Within DFT (r2SCAN), a (001)-oriented surface of Al1 Ga1 Mg1 (I4₁/amd, tetragonal) is found to have a γ_surf of 0.53 J/m^2.
A (021)-oriented surface of Si4 Ti5 (Pnma, orthorhombic) was studied in DFT (PBEsol), where its γ_surf equals 2.25 J/m^2.
Within r²SCAN+rVV10, a (001)-oriented surface of Sb1 Sc2 Se1 (Pmmn, orthorhombic) is found to have a γ_surf of 0.92 J/m^2.
A (0001)-oriented surface of H1 N1 Sc2 (P3m1, trigonal) was studied in DFT (r2SCAN), where its γ_surf equals 0.90 J/m^2.
Within DFT (r2SCAN), the (10-1) surface of Zn18IrW17N36 (P1) is found to have a γ_surf of 1.77 J/m^2.
A (011̄5)-oriented surface of Mg1 O6 Ti2 Zn1 (R3, rhombohedral) was studied in DFT (r2SCAN), where its γ_surf equals 1.23 J/m^2.
Within DFT (PBEsol), a (171)-oriented surface of Cu1 Hf2 Si4 (Cmcm, orthorhombic) is found to have a γ_surf of 1.91 J/m^2.
Within r²SCAN+rVV10, the (10-14) surface of Hg2TeSe (R3m) is found to have a γ_surf of 0.22 J/m^2.
Within DFT (r2SCAN), a (100)-oriented surface of Ca3 F40 Pb1 Ti8 (Cm, monoclinic) is found to have a γ_surf of 0.16 J/m^2.
A (001)-oriented surface of Ge1 Ti1 Zn2 (P4/mmm, tetragonal) was studied in DFT (PBEsol), where its γ_surf equals 1.24 J/m^2.
Within r²SCAN+rVV10, a (110)-oriented surface of Ca35 N12 Pt1 Te18 (P1, triclinic) is found to have a γ_surf of 0.72 J/m^2.
A (100)-oriented surface of iron arsenic sulfide (FeAsS) (P2₁/c, monoclinic) (spin polarisation off) was studied in r²SCAN+rVV10, where its γ_surf equals 1.55 J/m^2.